First-principles data

formula & space group & system & functional & remark & result \\
\hline
polar orthorhombic (Pca21) Hf0.5Zr0.5O2 & - & (111) film at -1% biaxial strain, one quasi-random Hf16Zr16O64 cell, uniform polarization reversal with the polar and spacer layers swapping roles & LDA & the same calculation in r2SCAN+rVV10 missed its lab check; real films switch at far lower fields & intrinsic switching field from the maximum slope of the energy path, forward 14.1 MV/cm; intrinsic coercive field for backward switching, from the steepest slope of the energy path 13.9 MV/cm \\
gas-phase reaction GaMe2(NHiPr) → GaHMe2 + HN=CMe2 & - & - & ωB97M(2)//PBE0-D3(BJ) & not checked against measurements & ΔH‡ (298 K), one step 140.8 kJ mol⁻¹ \\
alpha-MoSi2 & I4/mmm & - & r²SCAN + SOC & not checked against measurements & areal ballistic conductance for transport normal to the (001) plane 0.120 ×10¹⁵ S/m²; areal ballistic conductance for transport normal to the (100) plane 0.108 ×10¹⁵ S/m²; areal ballistic conductance for transport normal to the (110) plane 0.113 ×10¹⁵ S/m²; areal ballistic conductance for transport normal to the (101) plane 0.126 ×10¹⁵ S/m²; areal ballistic conductance for transport normal to the (111) plane 0.121 ×10¹⁵ S/m²; orientation-averaged ballistic conductance per unit area 0.127 ×10¹⁵ S/m² \\
Ca-doped tetragonal (P42/nmc) Hf0.5Zr0.5O2 with Ca on 3.12% of cation sites and compensating vacancies on 1.56% of O sites & - & cell and ions relaxed to zero stress, single Zr16Hf15CaO63 SQS cell & HSE06 & not checked against measurements & short lattice constant of the pseudocubic cell 5.078 Å; median of the three pseudocubic lattice parameters 5.079 Å; longest pseudocubic axis 5.185 Å \\
bare copper(111) & - & inhibitor layer of (diethylamino)trimethylsilane (bound by SiMe3(NEt2) → SiC7H18N* + ½ H2), in-plane cell area 1.48 nm² & RPBE//r²SCAN+rVV10 & r2SCAN+rVV10 missed its lab check on layers' densities and losses; this layer may not form & mean reaction energy of the molecules added between 0 and 0.7 per nm² 1.19 eV \\
p(2×2) asymmetric-dimer reconstruction of clean Si(100) & - & N atom (bonded to 2 C and Ta, and to Si of the surface; N-C 1.48 Å, N-Ta 2.47 Å, N-surface Si 1.89 Å) of intact adsorbed Ta(NMe2)5, adsorbed at a surface density of 0.85 × 10¹⁴ per cm² & r²SCAN ΔSCF on r²SCAN+rVV10 geometries & its lab check passed, but had no case like this; partly dissociated, with a bond stretched by over 18%; at best metastable, as a reacted form is lower & N 1s XPS peak position on a binding-energy scale zeroed at the adsorbate-free surface's vacuum level and calibrated with one measured line 404.71 eV \\
gas-phase dissociation MeCpH → C6H7 (SMILES [CH2]C1=CC=CC1) + H & - & parent molecule: 1-methylcyclopentadiene & ωB97M-V//ωB97X-D3(BJ) & not checked against measurements & BDE at 0 K 3.47 eV \\
first transition state in the wet etching of SnO2 by F⁻(aq), modeled as Sn-O bond breaking in the Sn(OH)2F-OSn(OH)3 cluster & - & 3 further explicit waters, etchant at 1 mol/L, a path on which the metal first binds the new group; at this point: Sn-F forms & ωB97M-V/SMD//B3LYP-D4 & - & Wiberg bond index (WBI) for the Sn-O bond to the departing group 0.41; IAO atomic charge at the Sn centre 2.01 e; partial charge on the leaving oxygen from intrinsic atomic orbital analysis -0.86 e; Wiberg bond index of the forming Sn–F bond 0.06 \\
La2MgCu2 & P4/mbm & r2SCAN structure & HSE06 + Boltzmann transport with a constant relaxation time & the same calculation in r2SCAN missed its lab check on Hall coefficients for a constant mean free path & ordinary R_H (B ∥ a, B → 0, 295 K) -3.96 ×10⁻¹⁰ m³/C; low-field ordinary Hall coefficient R_H at 295 K for B ∥ c -1.99 ×10⁻¹⁰ m³/C; direction-averaged ordinary low-field Hall coefficient R_H at 295 K (negative for electrons) -3.30 ×10⁻¹⁰ m³/C \\
bare α-Al2O3(0001) & - & F atom (bonded to Al of the surface; F-surface Al 1.64 Å) of reacted MoF6 (split into F4Mo (on Al and O) and 2 × F (on Al)), coverage 0.73 per nm² & HSE06 ΔSCF on r²SCAN+rVV10 geometries & its lab check passed, but had no case like this; other products may be lower & F 1s XPS peak position on a binding-energy scale zeroed at the adsorbate-free surface's vacuum level and calibrated with one measured line 689.34 eV \\
V_O in a monoclinic-HfO2(010) stack between Pt(111) electrodes & - & mixed Hf/Pt site (3 Hf, 1 Pt), 2.1 Å from the electrode's outermost plane at interface 2, 9.4×10¹³ cm⁻² & r²SCAN & one site in one model & defect-to-electrode electron transfer (Bader charge analysis) 0.85; minimum Hf–Hf separation across the vacancy 3.24 Å \\
Nb-doped ZnO (P63mc, 2.08% of Zn sites substituted, 8.8×10²⁰ cm⁻³) & - & periodic array of neutral dopants, at the undoped r2SCAN lattice, site symmetry m, no spin-orbit coupling & TASK on r²SCAN geometries & not checked against measurements; another form is close in energy, and other methods may prefer it; dopant states pin the Fermi level, so the carrier count is an estimate & band velocity relative to the undoped band's (corrected for the array's band folding, conduction band, at the level that 2 electrons per dopant would reach) 0.99; spectral weight kept by the unfolded band (conduction band, at the level that 2 electrons per dopant would reach) 96 %; share of the band on Nb (conduction band, at the level that 2 electrons per dopant would reach) 0.9 %; share of the band on the replaced atom before doping (conduction band, at the level that 2 electrons per dopant would reach) 0.9 % \\
fragmentation of Ru(0001)-bound SiN(C(CH3)(NCH3))(CH3) into adsorbed atomic silicon and adsorbed N,N'-dimethylacetamidinate (Me-amd) & - & Me-amd: N,N'-dimethylacetamidinate & RPBE//rev-vdW-DF2 & not checked against measurements & reaction energy at infinite separation of the adsorbed species -0.38 eV \\
CH3CH2CH2CH2(ads) → CH3CH2CHCH2(ads) + H(ads) on the Ir(211) surface & - & - & rev-vdW-DF2 & - & C–H distance in the transition state, breaking bond 1.39 Å; ν‡ (magnitude of the imaginary frequency, fixed slab) 487 1/cm; net charge on the adsorbate at the saddle point (Bader partitioning) -0.01 e; ΔZPE‡ (forward) -0.12 eV \\
amorphous Si3N4 surface with 4.3 NH2 nm⁻² and 4.3 NH nm⁻² & - & reaction [C8H17O3P]H* + MoCl5 → [C8H17O3P]MoCl4* + HCl at a full inhibitor layer of octylphosphonic acid (bound by OctPO3H2 + NH2* → PC8H18O3* + NH3; 4.3 per nm²), 1.16 nm² supercell, gas pressure 10 Pa & transition-state theory on optB88-vdW//r²SCAN+rVV10 & not checked against measurements; from a constrained structure, not a true saddle; its edge-sharing tetrahedra may be unusually reactive; one patch of a glass that a learned potential made; the products lie above the transition state; the slab has a lower form; with estimated vibrations & Arrhenius parameter E_a for the rate constant from the adsorbed state at 400 °C 2.38 eV; common logarithm of the forward reaction rate coefficient (per second, from the adsorbed state) at 400 °C -7.1; log10 of the reactive sticking probability at 400 °C -19.4 \\
an isolated pair of neutral Mo and Ir atoms & - & lowest electronic state found, relative to the separate atoms & scalar-relativistic PBE0 & not checked against measurements & interatomic potential at 0.35 Å 10785.2 eV; interatomic potential at 0.4 Å 7400.0 eV; interatomic potential at 0.45 Å 5156.0 eV; interatomic potential at 0.5 Å 3644.6 eV; interatomic potential at 0.6 Å 1961.6 eV; interatomic potential at 0.7 Å 1129.4 eV \\
bcc Mo(110) / Mo-terminated W5Si3-type Mo5Si3(110) junction & - & from bottom to top, interface supercell of 18:4 surface cells, strain no more than 1.8%, close-packed rows 7° off those of the crystal before & r²SCAN & this method missed its lab check; an idealized interface & interfacial work of adhesion, Mo5Si3 overlayer on Mo 4.46 J m-2 \\
w-AlN:Sc with Sc at 33.3% of cation sites & - & (0001) film, equibiaxial strain -2%, one SQS realization (Al32Sc16N48), lowest unconstrained path found for polarization switching in 48 f.u. & r²SCAN+rVV10 & not checked against measurements & transition-state energy for polarization switching, relative to the initial polar state 70.1 meV per formula unit \\
amorphous InGaZnO4 (cooled at 3 K/ps) & - & Ga atom (bonded to 4 O; to 5 O without the defect; 3.14 Å from the defect) at an O vacancy (charge 0; the missing O was bonded to 1 In, 1 Ga and 2 Zn; nearest metals Zn at 1.4 Å, Zn at 1.7 Å, In at 2.3 Å, Ga at 2.7 Å and Ga at 3.1 Å) & r²SCAN & not checked against measurements; a learned potential made the glass; includes a lasting rearrangement of the glass; with the core hole its sign may differ & initial-state ΔBE(Ga 1s) vs. the Ga mean in the defect-free film 0.30 eV; initial-state gallium 1s core-electron binding energy minus that of the same atom without the defect 0.27 eV \\
non-crystalline In–Ga–Zn oxide with [In]:[Ga]:[Zn] = 4:1:1 & - & O atom (bonded to 4 In at 2.06 to 2.24 Å), sample 1, generated by quenching, no defect introduced & LAK on r²SCAN geometries & such values missed their lab check; a learned potential made the glass & ¹⁷O quadrupole coupling constant (C_Q) 1.94 MHz \\
3C-silicon carbide & No. 216 & v_Si–v_C complex, 3C polytype, charge +1, spin 3/2, about C3v symmetry, nucleus: C with 3 Si at 1.84 to 1.85 Å, with the most spin, mean of 3 alike & r²SCAN on HSE06 geometries & a state with opposed spins is lower; not HSE06's ground state; in a test radical the isotropic part was over 25% off the all-electron value & carbon-13 contact hyperfine coupling 53.3 MHz; ¹³C anisotropic hyperfine parameter b (A∥ = a + 2b) 21.7 MHz \\
SiBr4/NiSi(010), clean surface, Pnma setting (b shortest) & - & adsorbed as the whole molecule, 0.89 per square nanometre & r²SCAN+rVV10 & the thin slab distorts; the surface is metastable, as it has a lower form; at best metastable, as a reacted form is lower in r2SCAN+rVV10 & Q_Bader(adsorbate), net -0.01 e; change in work function on adsorption (ΔΦ) -0.62 eV \\
TiN (titanium nitride) & No. 225 & free-standing (100) slab, 0.64 nm thick,, 3 atomic layers thick, top surface covered by an ordered oxygen overlayer at 5.6 atoms nm⁻² & r²SCAN & partly reconstructed from the ideal cut & optimized spacing between layers 1 and 2, counted from the top surface 2.247 Å; optimized spacing between layers 2 and 3, counted from the top surface 2.094 Å \\
hydroxylated monoclinic HfO2(-111), with 2.3 terminal OH and 2.3 bridging OH per nm² & - & Hf atom (in C5H5Hf; bonded to 5 C, and to 3 O of the surface) of the adsorbed product of the step O-H* + (O)2Hf(C5H5)(NMe2)* → (O)3Hf(C5H5)* + HNMe2 (earlier: HfCp(NMe2)3 binds at O-H and loses NMe2 as HNMe2, then the grafted group loses NMe2 as HNMe2 to another O-H), coverage 0.76 per nm² & HSE06 ΔSCF on r²SCAN+rVV10 geometries & not checked against measurements; the product may have lower forms; less sure for a transition metal in a compound & Hf 4f7/2 XPS chemical shift relative to hafnium bonded to 3 N and 5 C in gaseous cyclopentadienyl tris(dimethylamino)hafnium 0.82 eV \\
antiparallel bilayer of PtS2 on H-MoTe2 in AbA CbA stacking & - & stacking listed bottom to top, anions in uppercase, layers strained to a common in-plane lattice constant & optB86b-vdW & not checked against measurements & valence band edge E_v relative to the vacuum above the top surface -5.443 eV; conduction-band minimum (CBM) measured from the upper-surface vacuum level -4.739 eV \\
bare tungsten(110) & - & reaction HfCp(NMe2)3 → C11H22HfN3* + H* (by C-H scission; HfCp(NMe2)3 = (cyclopentadienyl)tris(dimethylamido)hafnium) at a full inhibitor layer of pyridine (bound by pyridine → C5H4N* + ½ H2; 4.7 per nm²), less one molecule per cell,, in-plane cell area 1.48 nm² & r²SCAN+rVV10 & the inhibitors move aside, over an unknown barrier & transition-state C–H distance (reacting atoms) 1.67 Å; transition-state H–W distance (reacting atoms) 2.26 Å; transition-state C–W distance (reacting atoms) 3.38 Å \\
gas-phase reaction AlMe2(OiPr) → AlHMe2 + Me2CO & - & - & CCSD(T)//PBE0-D3(BJ) & not checked against measurements; the saddle lies below the separated products & ΔH‡ (298 K), one step 142.1 kJ mol⁻¹ \\
O vacancy holding two H in amorphous In-Ga oxide (In:Ga = 1:5) & - & averaged over sites & HISS + transition-state theory with r²SCAN prefactors & a learned potential made the glass; not checked against measurements & log₁₀(k/s⁻¹), 2 M–H → H2 via the lowest barrier, charge state 0, 100 °C -8.9; log₁₀(k/s⁻¹), 2 M–H → H2 via the lowest barrier, charge state 0, 250 °C -2.5; log₁₀(k/s⁻¹), 2 M–H → H2 via the lowest barrier, charge state 0, 400 °C 1.0 \\
wurtzite gallium nitride & - & H_i–v_Ga complex, net spin moment: 1 μB for charge +1, 2 μB for charge 0 & DD-r²SCAN & the spin is unsure; may be a broken-symmetry spin state; such barriers missed their lab check, and real ones can be far lower & Marcus hole-capture barrier, q = 0 0.06 eV \\
NbAs (niobium arsenide) & No. 109 & free-standing (001) slab, 1.18 nm thick,, asymmetric slab of 8 atomic layers, ordered O adlayer (8.3 atoms/nm²) on the Nb-terminated top surface, 300 K, transport along the higher-conductivity in-plane <100> direction & PBEsol on rescaled r²SCAN geometries & not checked against measurements & ballistic-limit G/W (chemical potential shift Δμ = -0.2 eV) 6.79 G₀/nm; ballistic-limit G/W (chemical potential shift Δμ = -0.1 eV) 6.18 G₀/nm; ballistic-limit G/W (chemical potential shift Δμ = +0.1 eV) 4.31 G₀/nm; ballistic-limit G/W (chemical potential shift Δμ = +0.2 eV) 4.55 G₀/nm \\
layer of Cl adatoms on the (110) surface of RhAl with mixed Al-Rh termination & - & slab cell with a surface area of 1.01 nm² & rev-vdW-DF2 & not checked against measurements & average formation energy per adsorbate at a coverage of 1.0 nm⁻², relative to gas-phase Cl2 -2.13 eV; average formation energy per adsorbate at a coverage of 3.0 nm⁻², relative to gas-phase Cl2 -2.15 eV; average formation energy per adsorbate at a coverage of 4.0 nm⁻², relative to gas-phase Cl2 -2.18 eV; average formation energy per adsorbate at a coverage of 5.9 nm⁻², relative to gas-phase Cl2 -2.07 eV; average formation energy per adsorbate at a coverage of 6.9 nm⁻², relative to gas-phase Cl2 -1.99 eV; average formation energy per adsorbate at a coverage of 7.9 nm⁻², relative to gas-phase Cl2 -1.96 eV \\
non-crystalline In–Ga–Zn oxide with [In]:[Ga]:[Zn] = 1:3:2 & - & Zn atom (bonded to 4 O; 3.38 Å from the defect) at an O vacancy holding one H (charge +1; as H on metal; the missing O was bonded to 1 In and 2 Ga; nearest metals Ga at 1.9 Å, Ga at 1.9 Å, In at 2.7 Å, Zn at 3.4 Å and In at 3.5 Å) & LAK on r²SCAN geometries & such values missed their lab check; a learned potential made the glass & ⁶⁷Zn quadrupole coupling constant (C_Q) 17.9 MHz \\